DFT results

| compound | system | functional | remark | average lattice thermal conductivity at 100 K from the Boltzmann transport equation with r2SCAN+U [W/(m·K)] | κ_lat along the lowest-conductivity axis (T = 100 K, BTE, r²SCAN+U) [W/(m·K)] | lattice thermal conductivity anisotropy κ_max/κ_min at 100 K (r2SCAN+U, BTE) |
|---|---|---|---|---|---|---|
| mullite-type YMn2O5 | temperature: 100 | Boltzmann equation in r²SCAN+U | without scattering by spins | 59.20 | 42.37 | 1.74 |